Y2Ti2O7 (space group P21) was studied in DFT-r2SCAN, where its average Bader charge of Y equals 2.27 e, its average Bader charge of Ti equals 2.31 e and its average Bader charge of O equals -1.31 e.
rubidium metatitanate (space group Cmcm) was studied in DFT-r2SCAN, where its hole effective mass along the c axis equals 1.4 m0 and its b-axis hole effective mass equals 16 m0.
Within r2SCAN+rVV10, CsGaSe3 (cesium gallium selenide) (space group P21/c) is found to have a heat of formation of -0.9 eV per atom.
Within r2SCAN with spin–orbit coupling, CaAgAs (calcium silver arsenide) (space group P63mc) is found to have a magnitude of the valence-band spin splitting of 0.00 meV, an energy separation of the spin-split conduction bands of 6 meV and a k-linear conduction-band spin-splitting coefficient of 0.77 eV Å.